Simulation summary

When the band of the Rh-O stretch of O bonded to C and Rh (one mode per cell) at the reacting site after the step CoCp(CO)2 → Co(C5H5)(CO)* + CO* on pristine Rh(111) (slab model with a cell area of 1.0 nm²) is calculated with PBEsol (remark: such values missed their lab check in r2SCAN+rVV10; the product may have lower forms), the ω_harm is 322 cm^-1.
When a Si atom (in SiH3; bonded to 3 H, and to O of the surface) of reacted Si2H6 (split into SiH3 (on O) and SiH3 (on La)) on pristine hexagonal La₂O₃(0001) (at a coverage of 0.83/nm²) is calculated with r2SCAN on r2SCAN+rVV10 geometries (remark: other products may be lower), the Q_Bader of Si (ground state) is 2.77 e.
We ran HSE06 on a Ga_Zr-Ti_Zr pair in monoclinic ZrO₂ (charge 0, spin 1/2, about C1 symmetry, nucleus: O with 3 Zr at 2.05 to 2.15 Å, 2.66 Å from the atom with the most spin) (remark: a lower, rearranged state exists) and found that its ¹⁷O HFC principal value A_ii (lowest in magnitude) is 0.44 MHz, its principal component of A(¹⁷O) with the second-largest magnitude is 0.51 MHz, its principal component of A(¹⁷O) with the largest absolute value is -12.1 MHz and its core spin-polarisation contribution to A_iso(¹⁷O) is 3.24 MHz.
We ran r2SCAN+rVV10 on one Se atom on isolated single-layer h-BN with a tetravacancy (N + 3 nearest neighbours) whose 6 rim atoms are O-substituted (remark: not checked against measurements; roughly relaxed, and needn't be a minimum or a saddle) and found that its energy with respect to the isolated atom, constrained at the neck of the widest channel is 1.11 eV.
We ran r2SCAN on SiO2 (P41212) (α-cristobalite structure, in tension along [110], other stresses relaxed) (remark: the structure may change to another form before the highest stress; past the first instability in r2SCAN) and found that its lateral strain in the [001] direction at 37.5% elongation is -3.5 %, its lateral strain in the [001] direction at 40% elongation is -4.0 %, its lateral strain in the [001] direction at 42.5% elongation is -4.5 %, its lateral strain in the [001] direction at 45% elongation is -4.8 %, its lateral strain in the [001] direction at 47.5% elongation is -5.1 % and its lateral strain in the [001] direction at 50% elongation is -5.4 %.
When silicon diffusing by the vacancy mechanism in IrO₂ (P4₂/mnm, No. 136) (replacing iridium, with an iridium-site vacancy as its partner) is calculated with optB86b-vdW on r2SCAN geometries (remark: not checked against measurements), the solute–vacancy binding energy (positive = attractive) is 0.01 eV.
When a bilayer of BiTeCl (Te-Bi-Cl from the bottom) on BiTeCl (Cl-Bi-Te from the bottom) midway between AcB CbA and AcB AcB stacking (sites labeled bottom to top, uppercase for anions and lowercase for cations) is calculated with LDA (remark: not checked against measurements), the relative energy with respect to AcB CbA stacking is 13.96 meV per unit cell and the interlayer spacing d (between the facing atomic planes) is 3.169 Å.
When the removal of one surface atom as Cu(g) on Cu(100) + 1.0 S/nm² (adsorbed on the bare surface) (in-plane supercell area: 1.01 nm2) is calculated with rev-vdW-DF2//r2SCAN+rVV10 (remark: not checked against measurements; an upper bound), the removal energy at the easiest site found, with any ligands taken from the surface is 4.31 eV.